Calculated properties

Task: estimate the PBEsol result for the band of the Hf-N stretch of NH bonded to Hf and Si (one mode per cell) at the reacting site after the step N-H* + Hf(NEtMe)4 → N-Hf(NEtMe)3* + HNEtMe on NH2/H-terminated Si(100)-(2×1) (one of each per dimer, all NH2 on the same side of the dimer row) (in-plane cell area of 1.2 nm²) (remark: the product may have lower forms).
Answer: ω_harm 450 cm^-1

Q: What does RPBE on r2SCAN geometries give for hafnium diffusing by the vacancy mechanism in NbAl3 (niobium trialuminide) in I4/mmm, tetragonal (substitutional on the Al site, paired with V_Al) (remark: not checked against measurements)?
A: The vacancy–solute binding energy, positive for attraction is 0.19 eV.

Task: estimate the rev-vdW-DF2 result for the surface step NH3* + F* → NH2* + HF* on the Al/Cu-terminated (101) surface of θ-CuAl2 (remark: this method missed its lab check; a lower minimum lies just before the saddle).
Answer: barrier height from the separately adsorbed reactants 1.35 eV

Task: estimate the LAK on r2SCAN geometries result for an O atom (bonded to 3 Ga; 3.61 Å from the defect) at an O vacancy with one H 2.5 Å away (charge -1; as H on metal; the missing O was bonded to 3 Ga; the metals nearest to the vacant site are Ga at 1.1 Å, Ga at 1.6 Å, Ga at 2.5 Å, Ga at 3.1 Å and Ga at 3.4 Å) in amorphous Ga2O3 (remark: such values missed their lab check; a learned potential made the glass; metals trap two of the electrons).
Answer: ¹⁷O NMR quadrupolar coupling parameter C_Q 4.58 MHz

Task: estimate the B3LYP-D4/C-PCM result for the oxidative attack of peracetic acid on the Ge–Si bond of Ge(SiH3)(OH)F–SiH3 (a cluster mimicking SiGe) in aqueous medium (with 3 extra water molecules treated explicitly, 1 mol L⁻¹ etchant, oxidation via a multistep mechanism) (remark: this method missed its lab check; ωB97M-V's barriers for Ge and SiGe are far above those from measured etch rates).
Answer: ΔG at 25 °C from the lower to the upper of the two points defining the ωB97M-V barrier 62.6 kJ mol⁻¹

Task: estimate the r2SCAN on HSE06 geometries result for a defect pair of a niobium substitutional on zirconium and a gallium substitutional on zirconium in baddeleyite (zirconia) (charge -1, spin 1/2, about C1 symmetry, nucleus: O with 3 Zr at 2.15 to 2.27 Å and 1 Nb at 2.25 Å, 2.25 Å from the atom with the most spin) (remark: in a test radical the isotropic part was over 25% off the all-electron value).
Answer: ¹⁷O hyperfine coupling (A_xx + A_yy + A_zz)/3 -1.75 MHz and anisotropic ¹⁷O hyperfine coupling constant b (A∥ = a + 2b) -2.48 MHz

Q: What does r2SCAN give for W on Si's site paired with interstitial Si in WSi2 in I4/mmm (lowest such form found)?
A: The relaxation volume in a 300-site supercell is 27.9 Å³.

Q: What does r2SCAN ΔSCF on HSE06 geometries give for an O atom (bonded to 3 Al at 1.79 to 1.80 Å; 2.0 Å from the defect's centre; 3.0 Å into the amorphous Al2O3 from the interface at the Si face (0001) of 4H-SiC) at interstitial H (charge -1; 2.9 Å into the amorphous Al2O3 from the interface at the Si face (0001) of 4H-SiC) in a stack of Al2O3 on (0001) 4H-SiC (remark: atoms' shifts narrowly missed their lab check; one small model of the interface; includes a wider rearrangement of the stack)?
A: The O 1s core-level shift (CLS) referenced to the same atom in the defect-free cell is -1.66 eV.

Q: What does PBE0-D3(BJ)/SMD//B3LYP-D4 with no outer waters and a literature proton hydration energy give for the reaction [Cr(C2HO4)(H2O)4]²⁺ ⇌ [Cr(C2O4)(H2O)4]⁺ + H⁺ in aqueous solution (ligand, in any protonation state: oxalate) (remark: the same calculation in ωB97M-V/SMD missed its lab check; the method's mean absolute error on like measurements is 4.1 log units)?
A: The pKa (25 °C) is -8.7.

Q: What does r2SCAN give for the Mn_Mo-N_i pair in Mo (molybdenum) in Im-3m, cubic (supercell with 108 lattice sites)?
A: The Mn–N distance in the lowest-energy configuration found is 1.85 Å.

Q: What does optB86b-vdW on r2SCAN geometries give for an osmium substitutional on aluminum in RhAl (rhodium aluminide) in Pm-3m, cubic (remark: not checked against measurements)?
A: The heat of solution of osmium (references: bulk Os and bulk Al) is 4.48 eV.

Task: estimate the r2SCAN+rVV10 result for a shorted capacitor of polar (Pca21) Hf0.5Zr0.5O2 (001) on Ti-ended TiN(111) and under Al(111) (8 cation planes thick, ordered alloy, rock-salt TiN and fcc Al strained to fit the film, abrupt single-domain model, polarization counted from cubic fluorite, polarized toward the top interface, at the interface that the polarization points away from) (remark: not checked against measurements; the top electrode is strained by up to 6.9%; an electrode reconstructed).
Answer: interfacial Hf–Ti contact density (Hf in the film, Ti in the electrode) 13.9 per nm², minimum Hf(film)–Ti(electrode) interatomic distance d_min 2.96 Å and average Hf(film)–Ti(electrode) bond length 3.48 Å

Task: estimate the r2SCAN+rVV10 on r2SCAN geometries result for the recoil ejection of Si(OH)2 from the surface of initially bare α-quartz SiO2(0001), closed by siloxane bridges, then modified (added HF: 4.9 per nm²) (kick along the outward normal to the group Si(OH)2 as a whole, which has 2 Si-O bonds to the surface and whose Si lies 1.32 Å below the highest atom, 1.44 nm² cell at 0 K) (remark: not checked against measurements).
Answer: unrelaxed removal energy of neutral Si(OH)2 (all atoms fixed) 11.83 eV

Task: estimate the r2SCAN result for HfO2:Na (Pca2₁, 6.25% cation-site substitution, 4.69% of O sites vacant for charge balance) (zero stress, single Hf30Na2O61 SQS, homogeneous polarization switching via the tetragonal phase) (remark: not checked against measurements; the tetragonal structure is distorted).
Answer: ferroelectric switching energy barrier 14.2 meV per formula unit, energy of the switched state relative to the initial state, with the dopant sites unchanged 4.6 meV per formula unit and c-axis spontaneous polarization, half the polarization change on switching 33.5 μC cm⁻²

Task: estimate the rev-vdW-DF2 result for the reaction Al(CH3CH(CH2)CH3)3Cl* + ZrCpCl2* → Al(CH3CH(CH2)CH3)2Cl* + Zr(CH3CH(CH2)CH3)CpCl2* on Al-terminated D023-ZrAl3(110).
Answer: d(Al–C) at the transition state for the bond being cleaved 2.51 Å, TS C···Zr distance (bond formation) 2.59 Å, magnitude of the TS imaginary frequency with the slab atoms held fixed 222 cm^-1, net Bader charge of the adsorbate at the transition state -1.15 e and ZPE difference between transition state and initial state 0.03 eV

Q: What does HSE06 ΔSCF on r2SCAN+rVV10 geometries give for a surface Hf atom (bonded to 6 O, and to N of the adsorbate; 1.5 Å below the adsorbate-free surface's top heavy atom; one of 2 alike) beside intact adsorbed Al(NMe2)3 on hydroxylated monoclinic HfO2(-111), with 2.3 terminal OH and 2.3 bridging OH per nm² (coverage 0.76 per nm²) (remark: its lab check passed, but had no case like this; its calibration, in a metal, may not carry over; less sure, as electrons probably drifted into a level that the hole pulls down; less sure for a transition metal in a compound)?
A: The binding energy E_b of the hafnium 4f7/2 level with respect to the vacuum level of the surface without adsorbates (calibrated to one measured line) is 21.40 eV.

Q: What does harmonic transition-state theory on RPBE//rev-vdW-DF2 give for MoBr3(a) → MoBr2(a) + Br(a) on the Si-terminated (110) face of Mo5Si3?
A: The base-10 logarithm of the forward reaction rate constant in s⁻¹ at 200 °C is 6.9, the base-10 logarithm of the forward reaction rate constant in s⁻¹ at 300 °C is 7.8, the base-10 logarithm of the forward reaction rate constant in s⁻¹ at 400 °C is 8.5 and the log10 of the reverse rate coefficient in s⁻¹ per surface site at 300 °C, for unit coverages of the reacting species is 6.5.

Task: estimate the r2SCAN on HSE06 geometries result for a manganese substitutional on lanthanum in hexagonal lanthanum oxide (charge +2, spin 1, about C3v symmetry, nucleus: La with 7 O at 2.35 to 2.73 Å, 4.03 Å from the atom with the most spin, mean of 6 alike).
Answer: atomic spin population (Voronoi partitioning) 0.001 electrons

Task: estimate the HSE06 result for interstitial H near the interface of pseudomorphic Si on Si0.75Ge0.25(001) (6.8 Å into the Si from interface 1, bonded to 2 Si at charge +1, bonded to 1 Si at charge -1) (remark: one site in one model; its depth differs with its charge; this method missed its lab check).
Answer: effective correlation energy U_eff at charge state 0 -0.24 eV

Task: estimate the TASK on r2SCAN geometries result for MgZnO2:Hf (Pmc2₁, No. 26) with Hf substituting for 3.12% of the Zn (6.6×10²⁰ cm⁻³) (ordered alloy, periodically repeated neutral dopants, lattice constants fixed at the undoped r2SCAN values, no SOC) (remark: not checked against measurements).
Answer: theoretical ⟨E⟩ − E_v of the impurity band in the bandgap 3.56 eV, theoretical lower edge of the in-gap impurity band relative to the VBM 3.35 eV, theoretical maximum energy of the in-gap impurity band (IB), referenced to E_v 3.62 eV, fractional occupation of the impurity band in the band gap 100 %, proportion of the impurity-induced gap states residing on hafnium 3 % and weight on the first coordination shell of Hf of the impurity band (IB) within the bandgap 1 %

Q: What does r2SCAN give for an osmium substitutional on silicon in NiSi (nickel monosilicide) in Pnma, orthorhombic (remark: not checked against measurements)?
A: The heat of solution of osmium (references: bulk Os and bulk Si) is 3.15 eV.

Task: estimate the binary-encounter-Bethe (BEB) theory on G0W0 levels//ωB97X-D3(BJ) result for gaseous TiCl(NH2) (name: amidochlorotitanium) (remark: not checked against measurements).
Answer: total ionisation cross section σ_ion for 8 eV electrons 0.0516 Å², total ionisation cross section σ_ion for 10 eV electrons 0.307 Å², total ionisation cross section σ_ion for 12 eV electrons 0.978 Å², total ionisation cross section σ_ion for 15 eV electrons 2.69 Å², total ionisation cross section σ_ion for 20 eV electrons 5.18 Å² and total ionisation cross section σ_ion for 30 eV electrons 8.25 Å²

Task: estimate the HSE06 result for Ga on Al's site next to interstitial O in alpha-Al2O3 in R-3c (charge -1, spin 1/2, about C1 symmetry, nucleus: O with 3 Al at 1.85 to 1.98 Å and 1 O at 1.86 Å, part of the defect and with the most spin) (remark: this charge is never the stable one).
Answer: ¹⁷O HFC principal value A_ii (lowest in magnitude) 27.4 MHz, oxygen-17 hyperfine interaction tensor eigenvalue with the middle absolute value 28.0 MHz, ¹⁷O principal hyperfine coupling constant (largest in magnitude) -232 MHz and A_iso^core(¹⁷O) 73.6 MHz

Q: What does HSE06-D3(BJ) on r2SCAN+rVV10 geometries give for a bilayer of GaSe-type Ga2SSe (S-Ga-Ga-Se from the bottom) on H-MoTe2 in AbA AbbA stacking (stacking sequence read from the bottom up, capital letters denote anions, lattice-matched by strain) (remark: not checked against measurements; sensitive to the layer spacing, which this method didn't relax)?
A: The energy relative to AbA BccB stacking is 129.39 meV per unit cell.

Q: What does rev-vdW-DF2 on r2SCAN+rVV10 geometries give for the reaction P-O + HCl → P-Cl + H-O of one molecule with one P-O bond in borophosphosilicate glass with three B and two P to 14 Si (modelled as Si28B6P4O75) (at one 1.56 Å bond picked as typical, with the attacked P bonded to 4 O, and the leaving O to 1 P and 1 Si at an angle of 147° to the bond) (remark: the same calculation in r2SCAN+rVV10 missed its lab check on reaction energies; the glass is a bond-switching model)?
A: The energy of reaction from the separated gas molecule and glass, negative when energetically favored is 0.41 eV.

Task: estimate the r2SCAN ΔSCF result for an O atom (of a hydroxyl; neighbours Ga at 2.02 Å (which has 3 O), Zn at 2.03 Å (5 O), Ga at 2.12 Å (5 O); H at 0.997 Å; 1.0 Å from the defect) at interstitial H (charge -1; as a hydroxyl; nearest metals Ga at 2.5 Å, Zn at 2.5 Å, Zn at 2.6 Å, Ga at 2.7 Å and In at 2.9 Å) in a-In–Ga–Zn–O with cation ratio In:Ga:Zn = 1:3:2 (remark: a learned potential made the glass; metals trap two of the electrons, and in HSE06 such forms are almost never as stable as charge +1; includes a lasting rearrangement of the glass; without the cell's charged background, about 0.2 eV higher per unit of positive charge).
Answer: E_B(O 1s) − ⟨E_B(O 1s, defect-free film)⟩ 0.38 eV

Q: What does LAK on r2SCAN geometries give for an O atom (bonded to 1 Ga and 2 Zn; 2.89 Å from the defect) (the higher in coupling of 2 such) at interstitial H (charge -1; as H on metal; nearest metals Zn at 1.6 Å, Ga at 2.2 Å, Ga at 2.6 Å, Ga at 3.0 Å and Zn at 3.1 Å) in a-In–Ga–Zn–O with cation ratio In:Ga:Zn = 1:1:4 (remark: such values missed their lab check; a learned potential made the glass; usually not the lowest form at this charge; includes a lasting rearrangement of the glass)?
A: The ¹⁷O NMR quadrupolar coupling parameter C_Q is 4.49 MHz.

Task: estimate the rev-vdW-DF2 result for H* on Al-terminated Al3Ta(110) pre-covered with 21.5 H nm⁻² (in-plane cell area 1.4 nm²) (remark: the layer rearranges into a higher form than its reference, and a lower one may exist; the layer is metastable).
Answer: shortest adsorbate-to-substrate H–Al bond distance 1.77 Å

Q: What does G0W0@ωB97X-D3(BJ)//ωB97X-D3(BJ) give for gaseous AlCpH (name: (cyclopentadienyl)hydridoaluminium) (remark: not checked against measurements)?
A: The ionisation energy of occupied level 7, counted from the highest, degenerate levels grouped is 14.2 eV, the ionisation energy of occupied level 8, counted from the highest, degenerate levels grouped is 14.8 eV, the ionisation energy of occupied level 9, counted from the highest, degenerate levels grouped is 18.0 eV, the ionisation energy of occupied level 10, counted from the highest, degenerate levels grouped is 18.4 eV, the ionisation energy of occupied level 11, counted from the highest, degenerate levels grouped is 23.0 eV and the ionisation energy of occupied level 12, counted from the highest, degenerate levels grouped is 27.6 eV.

Q: What does r2SCAN give for Nb3Al in Pm-3n (remark: not checked against measurements)?
A: The bulk Sharvin conductance per unit area in the [1-21] direction at 300 K is 1.01 ×10¹⁵ S/m².

Q: What does DD-RSH-CAM give for manganese at an interstitial site in CuAu-ordered Ga0.5Al0.5As in P-4m2, tetragonal (ordered alloy)?
A: The distance between Mn and its nearest neighbor As in the +2 charge state is 2.54 Å, the distance between Mn and its nearest neighbor As in the +1 charge state is 2.50 Å and the distance between Mn and its nearest neighbor As in the 0 charge state is 2.54 Å.

Task: estimate the HSE06 ΔSCF on r2SCAN geometries result for a defect pair of fluorine at an interstitial site and an indium substitutional on gallium in GaN (gallium nitride) (charge -1, atom: N with 3 Ga at 1.87 to 1.99 Å, 1 In at 2.13 Å and 1 F at 2.33 Å, 2.1 Å from the defect) (remark: such values missed their lab check).
Answer: N 1s core-level shift relative to the perfect crystal -0.96 eV